DFT results

Q: What does r2SCAN+rVV10 give for a free-standing (100) film of 6 cation layers cut from non-polar orthorhombic (Pbcn) Hf0.5Zr0.5O2 (indexed on a 4.9 × 5.7 × 5.2 Å cell, Hf and Zr in alternate planes, with 1 × (O replaced by 2 F) on each face per 30 Å² cell) (remark: not checked against measurements)?
A: The mean cation Bader charge in cation layer 1 (counted from the surface, mean of both faces) is 2.67 e, the mean cation Bader charge in cation layer 2 (counted from the surface, mean of both faces) is 2.68 e and the mean cation Bader charge in cation layer 3 (counted from the surface, mean of both faces) is 2.68 e.